We ran PBE+SOC on Ga2AlP3 in Cm and found that its calculated lowest direct bandgap is 1.772 eV. When unstrained In2O3 (cubic, Ia-3) is measured, the band gap is 2.8 eV. We ran DFT-PBEsol on corundum-type In2O3 in R-3c (-1.5% biaxial strain in the (0001) plane) and found that its calculated lowest direct bandgap is 1.198 eV.